Calculated properties

## bare Mo(110), surface Mo atom (bonded to 10 Mo, and to Ga of the adsorbate; 0.1 Å above the adsorbate-free surface's top heavy atom; one of 3 alike) beside reacted GaCl3 (split into Ga (on Mo) and 3 × Cl (on Mo)), coverage 0.89 per nm²
r²SCAN+rVV10 results
remark: other products may be lower
lower end of the Mo–Mo bond-length range: 2.67 Å
maximum Mo–Mo bond length: 3.18 Å
Mo(surface)-Ga(adsorbate) bond distance: 2.98 Å